## GaAs (F-43m) with F on 3.12% of the As sites (6.9×10²⁰ cm⁻³), periodic doping, neutral dopants in a C2v configuration, cell held at the pristine r2SCAN size and shape, no spin-orbit interaction
LAK on r2SCAN geometries results
remark: not checked against measurements; other states lie between the host-like edges
calculated change in the band gap on doping (between the host-like band edges): 0.141 eV

## amorphous In-Ga-Zn oxide (In:Ga:Zn = 5:1:3), O atom (bonded to 1 In, 1 Ga and 2 Zn; 3.17 Å from the defect) at an O vacancy (charge 0; the missing O was bonded to 2 In and 2 Zn; nearest metals Zn at 1.6 Å, Zn at 1.7 Å, In at 2.0 Å, In at 2.3 Å and Ga at 3.3 Å)
r2SCAN meta-GGA results
remark: such values missed their lab check; a learned potential made the glass; the structure isn't a minimum in HSE06
quadrupole coupling C_Q of ¹⁷O: -2.04 MHz
field-gradient asymmetry η: 0.48